Calculated properties

CH3CCHC(CH3)O adsorbed on Co/Si-terminated CoSi2(110) / rev-vdW-DF2 / shortest bond from adsorbate C to surface Si: 1.88 Å / shortest bond from adsorbate C to surface Co: 2.10 Å / shortest bond from adsorbate O to surface Si: 1.74 Å / longest C-C bond length within the adsorbate: 1.51 Å / C-O bond length within the adsorbate: 1.35 Å
CH3/C54-TiSi2(111) (Si-terminated, Si precoverage 8.8 nm⁻²), lateral cell area: 1.36 nm² / rev-vdW-DF2 / shortest bond from adsorbate C to surface Si: 1.89 Å / C-H bond length within the adsorbate: 1.10 Å
CH3NCH2(ads) on NbSi2(10-12) with Si termination and a precoverage of 13.7 Si/nm², lateral cell area: 1.53 nm² / rev-vdW-DF2 (remark: the surface itself rearranges; the layer rearranges into a lower form than its reference) / shortest bond from adsorbate C to surface Si: 1.91 Å / shortest bond from adsorbate N to surface Si: 1.75 Å / longest C-H bond length within the adsorbate: 1.11 Å / C-N bond length within the adsorbate: 1.46 Å